Computed values

r2SCAN-L run on PtCo2 (P-3m1), (0001) biaxial strain, ε_∥ = +2%, ε_⊥ = 0 finished: magnetic moment = 1.30 μ_B/atom
rMS-RPBEl run on IrMnP (P-62m) finished: magnetic moment = 1.12 μ_B/atom
TM run on Fe2B (I4/mcm), (001) biaxial strain, ε_∥ = +2.4%, ε_⊥ = 0 finished: magnetic moment = 1.35 μ_B/atom [experiment: unstrained Fe2B (I4/mcm): saturation moment per atom = 1.27 μB (extrapolated to 0 K)]
rMS-RPBEl run on W2Fe3Si (P63/mmc), spins up-up-down finished: magnetic moment = 0.16 μ_B/atom
MS2 run on MnAs2O6 (P-31m) finished: magnetic moment = 0.56 μ_B/atom
DFT (r2SCAN) run on MnFeCo2Ni4 (Pmm2) finished: magnetic moment = 1.58 μ_B/atom
DFT-PBEsol run on ZnAgGd2 (P4/mmm), (001) biaxial strain, ε_∥ = +2%, ε_⊥ = 0 finished: magnetic moment = 3.65 μ_B/atom
GAM run on Dy2O3 (P-3m1), on the lattice of Pm2O3 (remark: doubtful: the cell isn't fully relaxed) finished: magnetic moment = 2.00 μ_B/atom
DFT-PBEsol run on CsCr5Se8 (C2/m), at 1 GPa finished: magnetic moment = 1.07 μ_B/atom
PBEsol+SOC run on L12 Pd3Fe, uniaxially strained by -1.6% along [110] finished: magnetic moment = 1.07 μ_B/atom [experiment: unstrained Pd3Fe (Cu3Au type, Pm-3m): saturation moment per atom = 1 μB (approximate value)]
optPBE-vdW run on Ga3Fe4Ge (R3) finished: magnetic moment = 0.84 μ_B/atom
hybrid DFT (HSE06) run on TiCoNiAl (F-43m) (remark: doubtful) finished: magnetic moment = 0.50 μ_B/atom
r2SCAN-L run on CrCoCuIn (P4/nmm) finished: magnetic moment = 0.94 μ_B/atom
PBEsol+SOC run on SnAlFe (I4mm) finished: magnetic moment = 0.33 μ_B/atom
DFT-PBEsol run on Fe3DyB2 (P6/mmm) (remark: doubtful: a reported test of magnetic order or of stability may not show what is said of it) finished: magnetic moment = 1.22 μ_B/atom
B1WC run on MnCs2F6 (P-3m1), (0001) biaxial strain, ε_∥ = +2%, ε_⊥ = 0 finished: magnetic moment = 0.33 μ_B/atom
hybrid DFT (HSE06) run on SnIn2FeO6 (R-3), alternating spin-up and spin-down (10-11) planes finished: magnetic moment = 0.00 μ_B/atom
DFT (LDA) run on NiPd3Mn2 (C2/m), uniaxially strained by -2.4% along [010] finished: magnetic moment = 1.50 μ_B/atom
hybrid DFT (HSE06) run on Mn3Si2Te6 (P-31c), 1.5 GPa (remark: not the ground state) finished: magnetic moment = 1.34 μ_B/atom
DFT-PBEsol run on CrV2ZrC4 (R3m) finished: magnetic moment = 0.13 μ_B/atom
M06-SX run on PtIrBaO6 (P312), +0.5% biaxial strain parallel to (0001) finished: magnetic moment = 0.33 μ_B/atom
DFT (r2SCAN) run on FeLa2MgO6 (C2/m) (remark: doubtful) finished: magnetic moment = 0.20 μ_B/atom
DFT-PBEsol run on NbCrCN (C2/m) finished: magnetic moment = 0.12 μ_B/atom
DFT-PBEsol run on AlGaIr4Mn2 (P4/mmm) finished: magnetic moment = 1.00 μ_B/atom
DFT (r2SCAN) run on RbLiIrCl6 (P-31c) finished: magnetic moment = 0.11 μ_B/atom
BEEF-vdW run on Al4PtNiCo4Ir2Ti4 (I-42m) finished: magnetic moment = 0.26 μ_B/atom
DFT-PBEsol run on CrNi2Al (Pm-3m) (remark: not the ground state) finished: magnetic moment = 0.70 μ_B/atom
N12 run on Ni5Pt6Mn (Immm) finished: magnetic moment = 0.67 μ_B/atom
DFT-PBEsol run on Ir2MnTa (Pmmm), 2 GPa (remark: not the ground state) finished: magnetic moment = 0.00 μ_B/atom
DFT-PBEsol run on NiLiRb2F6 (Fm-3m) finished: magnetic moment = 0.10 μ_B/atom
r2SCAN+rVV10 run on CoSr2O3Cl (P4/nmm), ferromagnetic configuration (remark: doubtful: the run may have ended in a false, metastable or unconverged electronic or spin state) finished: magnetic moment = 0.46 μ_B/atom
WC run on PtCr (P4/mmm) finished: magnetic moment = 0.00 μ_B/atom